With r2SCAN-D4//ωB97X-D3(BJ), we obtain for the gas-phase ion-pair formation e⁻ + PGMEA → CH3OCH2C(CH3)OC(O)CH3⁺ + H⁻ + e⁻ (parent molecule: 1-methoxy-2-propyl acetate) (remark: not checked against measurements) a thermochemical threshold energy at 0 K of 9.46 eV.
Calculations on O at the Ru(0001)/β-Si3N4(0001) coincidence interface (one solute per 1.58 nm² of interface, lattice-matched at 25:3 surface cells with a 30° twist, mismatch strain of 2.6% and 2.6% taken up by Si3N4) with r2SCAN (remark: not checked against measurements; an idealized interface, with no sites tried inside the Si3N4) yield a free-surface segregation energy from an interstitial site in bulk Ru (negative if bound) (solute on the Ru fracture surface) of -4.29 eV.
Calculations on wurtzite-type AlN with boron on 16.7% of the cation sites, segregated to every second (0001) plane (Al40B8N48 supercell, zero stress) with HSE06 on r2SCAN+rVV10 geometries (remark: this method missed its lab check) yield a calculated band gap (counting any defect levels) of 4.9 eV.
With PBE0-D3(BJ)/SMD//B3LYP-D4 with no outer waters and a literature proton hydration energy, we obtain for the dissociation of protonated C2H4N4 in water (C2H5N4⁺ ⇌ C2H4N4 + H⁺) (ligand, in any protonation state: 3-amino-1,2,4-triazole) (remark: the same calculation in ωB97M-V/SMD missed its lab check; the method's mean absolute error on like measurements is 3.8 log units) a pKa at 25 °C of 5.2.
With HSE06, we obtain for the O–vacancy pair in diamond (C) (charge 0, spin 1, about C3v symmetry, nucleus: C with 4 C at 1.54 to 1.55 Å, 2.45 Å from the atom with the most spin, mean of 6 alike) a principal ¹³C hyperfine value (smallest in size) of 12.2 MHz, a principal ¹³C hyperfine value (middle in size) of 12.2 MHz, a principal ¹³C hyperfine value (largest in size) of 18.0 MHz and a core-polarization part of the isotropic ¹³C hyperfine coupling of -1.75 MHz.
Calculations on a C atom (in C8H12Pt; bonded to H, 2 C and Pt) of reacted Pt(MeCp)Me3 (split into C8H12Pt (on Al and Ru), CH3 (on Al and Ru) and H (on Ru)) on bare RuAl(110) (coverage 1.00 per nm²) with r2SCAN ΔSCF on r2SCAN+rVV10 geometries (remark: not checked against measurements; other products may be lower) yield a core-level C 1s binding-energy shift (relative to C bonded to H, 2 C and Pt in gaseous Pt(MeCp)Me3, 1.41, 1.43 and 2.33 Å from its heavy neighbours, after adding the adsorbate-free surface's work function) of -1.50 eV, an initial-state part of the C 1s shift (relative to C bonded to H, 2 C and Pt in gaseous Pt(MeCp)Me3, 1.41, 1.43 and 2.33 Å from its heavy neighbours, after adding the adsorbate-free surface's work function) of 0.63 eV and a final-state (screening) part of the C 1s shift (relative to C bonded to H, 2 C and Pt in gaseous Pt(MeCp)Me3, 1.41, 1.43 and 2.33 Å from its heavy neighbours, after adding the adsorbate-free surface's work function) of -2.13 eV.
With r2SCAN molecular dynamics, we obtain for one impact of a neutral 25 eV F atom on bare W(110) slab (normal impact, in-plane distance from the aim point 0.87 Å for outermost-layer W and 0.84 Å for W at depth 2.1 Å, sample at 0 K, depths referenced to the topmost host atom, negative outward) (remark: one trajectory, not a mean) a kinetic energy of the projectile (at 21.4 fs) of 19.68 eV, a kinetic energy of the projectile (at 26.1 fs) of 16.49 eV, a kinetic energy of the projectile (at 34.9 fs) of 22.43 eV, a kinetic energy of the projectile (at 39.1 fs) of 21.71 eV, a kinetic energy of the projectile (at 43.3 fs) of 21.07 eV and a kinetic energy of the projectile (at 52.1 fs) of 19.62 eV.
With HSE06 on r2SCAN geometries, we obtain for interstitial Ir in a-SiN:H with 20 at.% H (q = 0, ensemble mean over amorphous models, lowest-energy site in each) (remark: not checked against measurements; the glass is a bond-switching model) a solution energy (against a free Ir atom) of -4.94 eV.